First-principles data

[r2SCAN+rVV10 with HSE06 band edges] P-3m1 CaCd2As2(0001) on I41/a AgTcO4(001): barrier height for holes going from CaCd2As2 to AgTcO4 = 2.26 eV, barrier height for electrons going from AgTcO4 to CaCd2As2 = 0.645 eV